First-principles data

Calculations on aqueous [Au(C2H8N2)(OH)(H2O)]²⁺ (square planar, singlet, ligand bound by 2 amine N; ligand, in any protonation state: ethylenediamine) with ωB97M-V/SMD//B3LYP-D4 with no outer waters yield a minimum Au–N(amine) Wiberg bond order of 0.40, a largest Au–N(amine) Wiberg bond index of the ligand of 0.52, a WBI of the Au–O(hydroxide) bond of 0.50 and an Au–O(H2O) WBI of 0.29.